Relaxed structures from a DFT study of interstitial H at the coincidence interface of NiAl(110) with N-terminated wurtzite AlN(000-1)

They can include metastable forms and reference structures, such as a clean host or a free molecule. Learned potentials proposed many of the starting structures, and made any amorphous part.

A periodic cell (Al98HN44Ni54), relaxed in r2SCAN with the first 38 atoms held:
197
Lattice="0 8.0993 0 -11.4542 0 0 0.2327 -0.3445 24.4566" pbc="T T T"
N -10.831 3.317 20.547
N -6.683 7.758 20.545
N -9.78 0.406 20.621
N -1.451 1.138 20.65
N -4.585 1.871 20.622
N -7.696 2.583 20.568
N -2.509 4.079 20.589
N -5.62 4.825 20.615
N -8.712 5.543 20.612
N -0.382 6.274 20.596
N -3.549 7.023 20.559
Al -2.155 5.847 21.09
Al -3.206 0.655 21.216
Al -6.334 1.389 21.159
Al -9.443 2.183 21.192
Al -1.115 2.923 21.241
Al -10.458 5.036 21.162
Al -5.301 6.611 21.161
Al -0.059 -0.08 21.291
Al -4.247 3.633 21.283
Al -7.349 4.309 21.256
Al -8.4 7.311 21.261
Ni -6.362 7.704 23.45
Ni -9.267 3.592 23.529
Ni -3.523 7.71 23.565
Al -10.706 1.596 23.739
Al -7.821 1.606 23.709
Al -4.938 1.633 23.685
Al -2.098 1.623 23.724
Ni -6.432 3.643 23.675
Ni -0.684 3.629 23.657
Ni -3.584 3.658 23.727
Al -7.819 5.661 23.746
Ni -9.199 7.661 23.707
Ni -0.631 7.693 23.741
Al -10.674 5.668 23.791
Al -4.978 5.652 23.759
Al -2.094 5.662 23.805
Al -10.912 3.97 1.226
Al -8.074 3.97 1.228
Al -8.022 8.027 1.224
Al -5.21 8.04 1.18
Al -2.363 8.035 1.231
Ni -9.475 1.927 1.27
Ni -0.915 1.947 1.295
Ni -6.62 1.974 1.27
Ni -3.785 1.976 1.298
Al -5.212 3.983 1.27
Al -2.338 3.984 1.258
Ni -9.459 6.002 1.326
Ni -6.633 5.989 1.335
Ni -3.796 6.011 1.3
Ni -0.893 6.007 1.302
Al -10.906 8.024 1.268
Ni -6.61 8.026 3.248
Al -10.936 1.95 3.276
Al -8.055 1.948 3.278
Al -5.19 1.952 3.286
Al -2.351 1.951 3.292
Ni -9.496 3.971 3.261
Ni -6.625 3.981 3.317
Ni -3.765 3.976 3.326
Ni -0.917 3.966 3.279
Al -10.935 5.993 3.311
Al -8.06 5.998 3.329
Al -5.191 6 3.322
Al -2.339 5.997 3.312
Ni -9.486 8.023 3.293
Ni -3.778 8.026 3.252
Ni -0.928 8.025 3.269
Ni -9.521 1.931 5.253
Ni -6.592 1.937 5.258
Ni -0.946 1.944 5.287
Ni -3.758 1.956 5.321
Al -10.953 3.972 5.306
Al -8.076 3.97 5.304
Ni -9.533 6.002 5.341
Ni -6.608 5.973 5.334
Ni -3.75 5.977 5.345
Al -10.957 8.02 5.286
Al -8.045 8.007 5.291
Al -5.178 8.013 5.312
Al -2.354 8.017 5.317
Al -5.196 3.966 5.357
Al -2.327 3.973 5.373
Ni -0.921 6.005 5.353
Al -8.046 1.936 7.189
Ni -9.551 -0.087 7.271
Ni -0.906 -0.071 7.324
Al -10.984 1.969 7.276
Al -5.217 1.95 7.349
Ni -9.51 3.95 7.284
Al -8.087 5.996 7.316
Ni -6.593 7.982 7.316
Ni -3.739 -0.068 7.371
Al -2.351 1.949 7.396
Ni -6.681 3.974 7.38
Ni -3.784 3.966 7.42
Ni -0.896 3.965 7.441
Al -10.93 5.948 7.41
Al -5.186 5.99 7.376
Al -2.322 5.986 7.411
Ni -9.488 1.932 9.064
Al -8.089 0.015 9.198
Al -5.221 -0.064 9.341
Ni -6.82 2.053 9.31
Al -10.861 -0.061 9.356
Al -2.242 -0.088 9.373
Ni -0.822 1.904 9.406
Ni -10.805 3.922 9.423
Al -2.352 3.934 9.418
Al -8.277 4.02 9.407
Al -5.312 4.029 9.387
Ni -9.467 6.122 9.427
Ni -6.722 6.096 9.376
Ni -3.889 1.953 9.455
Ni -0.812 5.943 9.495
Ni -3.735 6.004 9.479
H -7.3 1.286 10.535
Ni -3.697 -0.054 11.197
Al -10.365 2.182 11.205
Ni -0.682 -0.037 11.29
Al -5.642 1.965 11.317
Ni -0.93 3.616 11.275
Ni -3.968 3.853 11.315
Ni -6.836 4.388 11.277
Al -10.734 5.39 11.302
Al -8.086 6.502 11.306
Al -2.244 5.916 11.416
Al -5.202 6.135 11.354
Al -2.447 1.881 11.482
N -9.532 2.163 12.965
N -8.345 7.264 13.033
N -3.152 0.771 13.114
N -6.236 1.468 13.071
N -0.087 -0.038 13.183
N -1.165 2.918 13.193
N -7.357 4.38 13.183
N -10.486 5.178 13.176
N -5.263 6.58 13.206
N -4.211 3.664 13.286
N -2.154 5.888 13.297
Al -9.778 0.383 13.6
Al -7.729 2.616 13.575
Al -10.854 3.389 13.698
Al -3.522 7.096 13.748
Al -6.623 7.805 13.66
Al -1.387 1.14 13.8
Al -4.533 1.922 13.805
Al -2.495 4.125 13.792
Al -5.617 4.804 13.774
Al -8.72 5.54 13.768
Al -0.411 6.348 13.796
N -9.76 0.39 15.542
N -7.707 2.593 15.536
N -10.81 3.347 15.603
N -8.731 5.553 15.64
N -6.659 7.779 15.577
N -1.439 1.141 15.67
N -4.562 1.871 15.672
N -2.479 4.092 15.692
N -5.614 4.818 15.666
N -0.392 6.295 15.682
N -3.531 7.059 15.653
Al -0.04 -0.042 16.219
Al -6.33 1.428 16.184
Al -9.432 2.14 16.162
Al -1.102 2.905 16.229
Al -4.232 3.642 16.237
Al -7.36 4.344 16.191
Al -10.471 5.1 16.224
Al -2.15 5.857 16.232
Al -5.287 6.587 16.196
Al -8.398 7.321 16.186
Al -3.184 0.699 16.259
N -0.062 -0.018 18.121
N -3.193 0.724 18.145
N -6.326 1.447 18.087
N -9.442 2.165 18.07
N -1.114 2.914 18.118
N -4.248 3.656 18.129
N -7.366 4.376 18.097
N -10.473 5.118 18.118
N -2.154 5.872 18.134
N -5.294 6.603 18.097
N -8.415 7.334 18.087
Al -9.777 0.423 18.713
Al -1.442 1.164 18.735
Al -4.585 1.904 18.709
Al -7.706 2.624 18.671
Al -10.82 3.352 18.666
Al -2.5 4.099 18.692
Al -5.626 4.841 18.701
Al -8.724 5.574 18.699
Al -0.392 6.317 18.69
Al -3.548 7.058 18.67
Al -6.675 7.788 18.657

A periodic cell (Al98HN44Ni54), relaxed in r2SCAN with the first 38 atoms held:
197
Lattice="0 8.0993 0 -11.4542 0 0 0.2327 -0.3445 24.4566" pbc="T T T"
N -10.831 3.317 20.547
N -6.683 7.758 20.545
N -9.78 0.406 20.621
N -1.451 1.138 20.65
N -4.585 1.871 20.622
N -7.696 2.583 20.568
N -2.509 4.079 20.589
N -5.62 4.825 20.615
N -8.712 5.543 20.612
N -0.382 6.274 20.596
N -3.549 7.023 20.559
Al -2.155 5.847 21.09
Al -3.206 0.655 21.216
Al -6.334 1.389 21.159
Al -9.443 2.183 21.192
Al -1.115 2.923 21.241
Al -10.458 5.036 21.162
Al -5.301 6.611 21.161
Al -0.059 -0.08 21.291
Al -4.247 3.633 21.283
Al -7.349 4.309 21.256
Al -8.4 7.311 21.261
Ni -6.362 7.704 23.45
Ni -9.267 3.592 23.529
Ni -3.523 7.71 23.565
Al -10.706 1.596 23.739
Al -7.821 1.606 23.709
Al -4.938 1.633 23.685
Al -2.098 1.623 23.724
Ni -6.432 3.643 23.675
Ni -0.684 3.629 23.657
Ni -3.584 3.658 23.727
Al -7.819 5.661 23.746
Ni -9.199 7.661 23.707
Ni -0.631 7.693 23.741
Al -10.674 5.668 23.791
Al -4.978 5.652 23.759
Al -2.094 5.662 23.805
Al -10.913 3.97 1.224
Al -8.074 3.97 1.226
Al -8.021 8.026 1.222
Al -5.209 8.039 1.179
Al -2.361 8.034 1.231
Ni -9.477 1.927 1.266
Ni -0.914 1.945 1.295
Ni -6.619 1.974 1.265
Ni -3.781 1.975 1.294
Al -5.209 3.983 1.267
Al -2.335 3.983 1.256
Ni -9.46 6.001 1.324
Ni -6.631 5.988 1.333
Ni -3.794 6.011 1.3
Ni -0.892 6.007 1.301
Al -10.907 8.023 1.267
Ni -6.608 8.026 3.246
Al -10.938 1.948 3.274
Al -8.056 1.947 3.271
Al -2.346 1.949 3.292
Al -5.184 1.95 3.277
Ni -9.5 3.971 3.255
Ni -6.622 3.979 3.307
Ni -3.758 3.975 3.322
Ni -0.916 3.965 3.277
Al -10.934 5.992 3.31
Al -8.059 5.998 3.325
Al -5.189 6 3.321
Al -2.337 5.996 3.312
Ni -9.488 8.022 3.288
Ni -3.773 8.024 3.252
Ni -0.926 8.02 3.274
Ni -9.526 1.934 5.243
Ni -6.588 1.946 5.24
Ni -0.941 1.939 5.297
Ni -3.753 1.957 5.315
Al -10.956 3.973 5.306
Al -8.079 3.972 5.285
Al -5.182 3.971 5.344
Ni -9.532 6 5.341
Ni -6.607 5.967 5.336
Ni -3.746 5.983 5.347
Al -10.95 8.02 5.291
Al -8.043 8.008 5.279
Al -5.18 8.013 5.306
Al -2.354 8.02 5.325
Al -2.323 3.974 5.373
Ni -0.921 6.013 5.351
Al -8.043 1.938 7.165
Ni -9.521 -0.09 7.265
Ni -0.898 -0.065 7.331
Al -10.964 1.972 7.284
Al -5.211 1.954 7.319
Ni -9.5 3.951 7.277
Ni -6.673 3.989 7.328
Al -8.084 6 7.318
Ni -6.604 7.988 7.306
Ni -3.766 -0.068 7.375
Al -2.353 1.947 7.397
Ni -3.775 3.976 7.434
Ni -0.902 3.964 7.44
Al -10.926 5.945 7.404
Al -5.191 5.997 7.378
Al -2.322 5.988 7.41
Ni -9.435 1.914 9.069
Al -8.065 0.032 9.243
Ni -6.766 2.045 9.209
Al -10.825 -0.081 9.345
Al -2.272 -0.096 9.348
Al -5.275 -0.056 9.367
Ni -3.938 1.949 9.442
Ni -0.792 1.858 9.376
Ni -10.813 3.92 9.412
Al -2.325 3.916 9.443
Al -8.247 3.986 9.382
Al -5.334 4.024 9.369
Ni -9.461 6.09 9.424
Ni -6.739 6.079 9.383
Ni -3.752 5.981 9.476
Ni -0.807 5.978 9.482
H -0.702 1.623 11.079
Ni -3.696 -0.122 11.177
Al -10.075 2.352 11.199
Ni -0.711 -0.083 11.263
Al -5.763 1.953 11.291
Ni -0.879 3.415 11.314
Ni -4.008 3.856 11.308
Ni -6.855 4.342 11.275
Al -10.777 5.356 11.302
Al -8.103 6.485 11.312
Al -2.248 5.884 11.406
Al -5.225 6.104 11.352
Al -2.64 1.89 11.494
N -9.499 2.174 13.001
N -8.354 7.258 13.032
N -3.162 0.773 13.097
N -6.254 1.459 13.071
N -0.095 -0.038 13.178
N -7.361 4.382 13.196
N -10.492 5.179 13.177
N -5.27 6.578 13.2
N -1.157 2.93 13.255
N -4.213 3.664 13.285
N -2.156 5.879 13.287
Al -9.786 0.382 13.596
Al -7.715 2.62 13.608
Al -10.855 3.392 13.714
Al -3.525 7.09 13.737
Al -6.635 7.796 13.661
Al -1.389 1.147 13.795
Al -4.553 1.921 13.796
Al -2.496 4.123 13.808
Al -5.62 4.805 13.776
Al -8.729 5.539 13.775
Al -0.414 6.351 13.795
N -9.763 0.391 15.541
N -7.701 2.593 15.554
N -10.804 3.347 15.618
N -8.734 5.553 15.645
N -3.533 7.06 15.643
N -6.662 7.777 15.577
N -1.444 1.137 15.669
N -4.566 1.869 15.665
N -2.486 4.095 15.704
N -5.615 4.818 15.667
N -0.396 6.293 15.683
Al -0.043 -0.042 16.217
Al -6.329 1.424 16.191
Al -9.431 2.139 16.169
Al -1.104 2.903 16.225
Al -4.236 3.64 16.239
Al -7.361 4.347 16.198
Al -10.474 5.101 16.23
Al -2.153 5.858 16.235
Al -5.288 6.587 16.195
Al -8.401 7.321 16.188
Al -3.186 0.699 16.256
N -0.063 -0.018 18.12
N -3.195 0.723 18.143
N -6.325 1.445 18.091
N -9.442 2.164 18.076
N -1.116 2.913 18.117
N -4.251 3.654 18.131
N -7.367 4.377 18.102
N -10.474 5.119 18.123
N -2.156 5.874 18.136
N -5.294 6.602 18.096
N -8.416 7.334 18.088
Al -9.779 0.422 18.714
Al -1.443 1.164 18.734
Al -4.585 1.903 18.711
Al -7.705 2.623 18.672
Al -10.822 3.352 18.666
Al -2.501 4.098 18.691
Al -5.626 4.841 18.703
Al -8.726 5.575 18.7
Al -0.394 6.318 18.691
Al -3.549 7.058 18.671
Al -6.675 7.786 18.658

A periodic cell (Al98HN44Ni54), relaxed in r2SCAN with the first 38 atoms held:
197
Lattice="0 8.0993 0 -11.4542 0 0 0.2327 -0.3445 24.4566" pbc="T T T"
N -10.831 3.317 20.547
N -6.683 7.758 20.545
N -9.78 0.406 20.621
N -1.451 1.138 20.65
N -4.585 1.871 20.622
N -7.696 2.583 20.568
N -2.509 4.079 20.589
N -5.62 4.825 20.615
N -8.712 5.543 20.612
N -0.382 6.274 20.596
N -3.549 7.023 20.559
Al -2.155 5.847 21.09
Al -3.206 0.655 21.216
Al -6.334 1.389 21.159
Al -9.443 2.183 21.192
Al -1.115 2.923 21.241
Al -10.458 5.036 21.162
Al -5.301 6.611 21.161
Al -0.059 -0.08 21.291
Al -4.247 3.633 21.283
Al -7.349 4.309 21.256
Al -8.4 7.311 21.261
Ni -6.362 7.704 23.45
Ni -9.267 3.592 23.529
Ni -3.523 7.71 23.565
Al -10.706 1.596 23.739
Al -7.821 1.606 23.709
Al -4.938 1.633 23.685
Al -2.098 1.623 23.724
Ni -6.432 3.643 23.675
Ni -0.684 3.629 23.657
Ni -3.584 3.658 23.727
Al -7.819 5.661 23.746
Ni -9.199 7.661 23.707
Ni -0.631 7.693 23.741
Al -10.674 5.668 23.791
Al -4.978 5.652 23.759
Al -2.094 5.662 23.805
Al -10.91 3.973 1.225
Al -8.074 3.974 1.229
Al -8.021 8.031 1.225
Al -5.21 8.043 1.182
Al -2.362 8.038 1.233
Ni -9.474 1.93 1.269
Ni -0.914 1.95 1.297
Ni -6.62 1.978 1.27
Ni -3.785 1.979 1.299
Al -5.212 3.987 1.269
Al -2.338 3.987 1.257
Ni -9.459 6.006 1.325
Ni -6.633 5.993 1.334
Ni -3.796 6.016 1.3
Ni -0.892 6.011 1.303
Al -10.907 8.027 1.269
Al -10.933 1.958 3.279
Al -8.053 1.957 3.28
Al -5.191 1.959 3.288
Al -2.352 1.958 3.294
Ni -9.496 3.981 3.261
Ni -6.624 3.992 3.319
Ni -3.766 3.984 3.322
Ni -0.916 3.973 3.273
Al -10.934 6.003 3.312
Al -8.061 6.007 3.328
Al -5.19 6.01 3.321
Al -2.339 6.007 3.312
Ni -9.484 8.033 3.294
Ni -6.611 8.034 3.252
Ni -3.778 8.034 3.257
Ni -0.926 8.034 3.277
Al -10.949 -0.068 5.292
Al -5.181 -0.073 5.315
Al -2.359 -0.068 5.327
Ni -9.514 1.944 5.26
Ni -6.594 1.954 5.266
Ni -3.763 1.97 5.326
Ni -0.944 1.951 5.288
Al -10.956 3.983 5.301
Al -8.077 3.981 5.302
Ni -9.533 6.011 5.343
Ni -6.609 5.975 5.333
Ni -3.75 5.994 5.346
Al -8.044 8.019 5.293
Al -5.193 3.979 5.354
Al -2.323 3.986 5.362
Ni -0.921 6.023 5.352
Al -8.032 1.952 7.21
Ni -9.531 -0.077 7.28
Ni -0.902 -0.057 7.324
Al -10.981 1.979 7.277
Ni -9.519 3.956 7.271
Al -8.091 6.019 7.322
Ni -6.599 7.984 7.304
Ni -3.764 -0.043 7.397
Al -5.228 1.972 7.36
Al -2.35 1.96 7.391
Ni -6.681 4.012 7.369
Ni -3.766 3.985 7.395
Ni -0.902 3.977 7.429
Al -10.928 5.96 7.411
Al -5.183 6.013 7.377
Al -2.321 6.008 7.41
Ni -9.483 1.94 9.069
Al -8.065 0.062 9.244
Ni -6.816 2.148 9.337
Al -2.24 -0.068 9.374
Al -10.858 -0.043 9.352
Al -5.275 -0.031 9.373
Ni -0.823 1.915 9.401
Ni -3.879 1.963 9.448
Ni -10.817 3.932 9.413
Al -2.351 3.954 9.412
Al -8.317 4.053 9.381
Al -5.257 4.06 9.35
Ni -9.47 6.148 9.433
Ni -6.727 6.083 9.382
Ni -3.73 6.048 9.477
Ni -0.811 5.962 9.494
H -7.279 2.731 10.817
Ni -3.695 -0.055 11.202
Al -10.36 2.172 11.201
Ni -6.823 4.286 11.224
Ni -0.677 -0.029 11.289
Al -5.609 1.881 11.32
Ni -0.929 3.621 11.269
Ni -3.965 3.837 11.311
Al -10.731 5.393 11.298
Al -8.07 6.48 11.31
Al -2.242 5.916 11.414
Al -5.199 6.11 11.352
Al -2.437 1.88 11.486
N -9.532 2.158 12.962
N -8.34 7.252 13.031
N -3.154 0.766 13.117
N -6.234 1.455 13.077
N -0.085 -0.042 13.182
N -1.169 2.912 13.187
N -7.359 4.382 13.175
N -10.487 5.173 13.173
N -5.264 6.57 13.2
N -4.215 3.661 13.282
N -2.154 5.885 13.295
Al -9.774 0.377 13.596
Al -7.726 2.615 13.566
Al -10.855 3.383 13.693
Al -3.525 7.09 13.748
Al -6.623 7.795 13.663
Al -1.387 1.134 13.8
Al -4.534 1.919 13.809
Al -2.497 4.121 13.789
Al -5.623 4.799 13.771
Al -8.721 5.533 13.771
Al -0.411 6.344 13.795
N -9.759 0.386 15.539
N -7.706 2.589 15.532
N -10.811 3.343 15.6
N -8.732 5.548 15.641
N -6.659 7.772 15.579
N -1.439 1.137 15.669
N -4.562 1.868 15.674
N -2.48 4.089 15.69
N -5.615 4.814 15.664
N -0.392 6.291 15.681
N -3.533 7.055 15.653
Al -0.039 -0.045 16.218
Al -6.331 1.424 16.182
Al -9.431 2.137 16.158
Al -1.103 2.901 16.227
Al -4.233 3.64 16.237
Al -7.361 4.339 16.191
Al -10.472 5.095 16.224
Al -2.15 5.853 16.231
Al -5.288 6.582 16.197
Al -8.398 7.316 16.186
Al -3.185 0.695 16.259
N -0.062 -0.02 18.12
N -3.193 0.721 18.145
N -6.326 1.445 18.087
N -9.442 2.163 18.068
N -1.114 2.912 18.117
N -4.248 3.655 18.129
N -7.366 4.374 18.097
N -10.473 5.115 18.118
N -2.154 5.87 18.133
N -5.294 6.6 18.098
N -8.416 7.332 18.087
Al -9.777 0.421 18.713
Al -1.442 1.162 18.735
Al -4.585 1.902 18.708
Al -7.706 2.622 18.671
Al -10.82 3.35 18.666
Al -2.5 4.097 18.692
Al -5.626 4.839 18.702
Al -8.725 5.572 18.698
Al -0.392 6.315 18.689
Al -3.548 7.055 18.67
Al -6.675 7.786 18.657

A periodic cell (Al98HN44Ni54), relaxed in r2SCAN with the first 38 atoms held:
197
Lattice="0 8.0993 0 -11.4542 0 0 0.2327 -0.3445 24.4566" pbc="T T T"
N -10.831 3.317 20.547
N -6.683 7.758 20.545
N -9.78 0.406 20.621
N -1.451 1.138 20.65
N -4.585 1.871 20.622
N -7.696 2.583 20.568
N -2.509 4.079 20.589
N -5.62 4.825 20.615
N -8.712 5.543 20.612
N -0.382 6.274 20.596
N -3.549 7.023 20.559
Al -2.155 5.847 21.09
Al -3.206 0.655 21.216
Al -6.334 1.389 21.159
Al -9.443 2.183 21.192
Al -1.115 2.923 21.241
Al -10.458 5.036 21.162
Al -5.301 6.611 21.161
Al -0.059 -0.08 21.291
Al -4.247 3.633 21.283
Al -7.349 4.309 21.256
Al -8.4 7.311 21.261
Ni -6.362 7.704 23.45
Ni -9.267 3.592 23.529
Ni -3.523 7.71 23.565
Al -10.706 1.596 23.739
Al -7.821 1.606 23.709
Al -4.938 1.633 23.685
Al -2.098 1.623 23.724
Ni -6.432 3.643 23.675
Ni -0.684 3.629 23.657
Ni -3.584 3.658 23.727
Al -7.819 5.661 23.746
Ni -9.199 7.661 23.707
Ni -0.631 7.693 23.741
Al -10.674 5.668 23.791
Al -4.978 5.652 23.759
Al -2.094 5.662 23.805
Al -10.91 3.971 1.226
Al -8.072 3.971 1.228
Al -8.019 8.028 1.223
Al -5.206 8.041 1.182
Al -2.359 8.036 1.233
Ni -9.475 1.927 1.271
Ni -0.913 1.947 1.298
Ni -6.618 1.975 1.27
Ni -3.779 1.978 1.299
Al -5.208 3.984 1.269
Al -2.334 3.985 1.258
Ni -9.458 6.003 1.326
Ni -6.63 5.99 1.334
Ni -3.792 6.012 1.3
Ni -0.89 6.007 1.301
Al -10.906 8.025 1.267
Ni -6.606 8.03 3.249
Al -10.935 1.953 3.279
Al -8.053 1.951 3.278
Al -5.182 1.954 3.283
Al -2.34 1.954 3.299
Ni -9.496 3.974 3.261
Ni -6.622 3.982 3.314
Ni -3.756 3.978 3.324
Ni -0.91 3.971 3.282
Al -10.931 5.997 3.312
Al -8.057 6.001 3.327
Al -5.185 6.004 3.32
Al -2.334 6.001 3.312
Ni -9.486 8.027 3.288
Ni -3.768 8.03 3.256
Ni -0.922 8.026 3.275
Ni -6.585 1.943 5.25
Al -10.948 -0.073 5.294
Al -2.348 -0.075 5.326
Ni -9.525 1.937 5.252
Ni -3.747 1.962 5.322
Ni -0.929 1.951 5.309
Al -10.943 3.976 5.318
Al -8.075 3.975 5.298
Al -5.187 3.973 5.347
Ni -9.529 6.01 5.338
Ni -6.603 5.977 5.331
Ni -3.742 5.983 5.344
Al -8.043 8.013 5.286
Al -5.168 8.018 5.308
Al -2.318 3.978 5.372
Ni -0.914 6.012 5.351
Al -8.044 1.942 7.173
Ni -9.536 -0.081 7.28
Ni -6.582 -0.103 7.298
Ni -0.898 -0.06 7.327
Al -10.946 1.978 7.321
Al -5.209 1.958 7.339
Ni -9.488 3.953 7.303
Al -8.077 6.001 7.309
Ni -3.744 -0.059 7.39
Al -2.341 1.952 7.402
Ni -6.671 3.987 7.355
Ni -3.783 3.973 7.412
Ni -0.897 3.963 7.439
Al -10.925 5.949 7.409
Al -5.18 6.002 7.374
Al -2.316 5.994 7.412
Al -8.053 -0.029 9.178
Ni -9.394 1.915 9.157
Ni -6.797 2.06 9.278
Al -10.859 -0.07 9.35
Al -2.235 -0.083 9.375
Al -5.251 -0.04 9.368
Ni -0.808 1.902 9.416
Ni -10.796 3.908 9.423
Al -2.361 3.936 9.411
Al -8.245 4.049 9.397
Al -5.307 4.028 9.377
Ni -9.465 6.118 9.426
Ni -6.701 6.09 9.386
Ni -3.896 1.956 9.452
Ni -0.812 5.929 9.498
Ni -3.744 6.025 9.476
H -8.126 1.656 10.176
Ni -3.681 -0.06 11.202
Al -10.425 2.166 11.228
Ni -0.672 -0.017 11.29
Al -5.665 1.96 11.307
Ni -0.947 3.638 11.27
Ni -3.968 3.848 11.313
Ni -6.815 4.362 11.277
Al -10.728 5.38 11.3
Al -8.08 6.478 11.309
Al -2.245 5.918 11.415
Al -5.193 6.127 11.359
Al -2.444 1.884 11.477
N -9.548 2.161 12.97
N -8.351 7.258 13.03
N -3.159 0.768 13.112
N -6.251 1.462 13.06
N -0.093 -0.042 13.186
N -1.173 2.916 13.19
N -7.366 4.38 13.18
N -10.493 5.174 13.177
N -5.27 6.576 13.208
N -4.221 3.662 13.282
N -2.16 5.886 13.298
Al -9.784 0.379 13.601
Al -7.741 2.615 13.569
Al -10.862 3.388 13.705
Al -3.528 7.093 13.748
Al -6.632 7.8 13.658
Al -1.395 1.137 13.799
Al -4.544 1.918 13.796
Al -2.503 4.122 13.79
Al -5.626 4.801 13.775
Al -8.728 5.537 13.771
Al -0.417 6.345 13.796
N -9.765 0.387 15.543
N -7.713 2.591 15.533
N -10.816 3.345 15.607
N -8.736 5.551 15.641
N -6.665 7.776 15.575
N -1.445 1.139 15.669
N -4.569 1.868 15.665
N -2.485 4.09 15.691
N -5.62 4.815 15.665
N -0.397 6.292 15.683
N -3.537 7.057 15.653
Al -0.045 -0.044 16.219
Al -6.336 1.426 16.182
Al -9.437 2.138 16.162
Al -1.109 2.902 16.23
Al -4.238 3.639 16.235
Al -7.366 4.341 16.191
Al -10.477 5.098 16.226
Al -2.155 5.854 16.231
Al -5.293 6.585 16.195
Al -8.402 7.318 16.187
Al -3.191 0.698 16.257
N -0.065 -0.019 18.121
N -3.196 0.723 18.143
N -6.329 1.446 18.086
N -9.445 2.164 18.07
N -1.118 2.913 18.118
N -4.252 3.654 18.127
N -7.369 4.375 18.097
N -10.476 5.117 18.119
N -2.157 5.871 18.134
N -5.298 6.601 18.097
N -8.418 7.333 18.088
Al -9.78 0.422 18.713
Al -1.445 1.163 18.735
Al -4.587 1.903 18.709
Al -7.708 2.622 18.671
Al -10.823 3.351 18.666
Al -2.503 4.098 18.693
Al -5.629 4.84 18.701
Al -8.727 5.573 18.699
Al -0.395 6.316 18.69
Al -3.551 7.056 18.67
Al -6.677 7.787 18.658
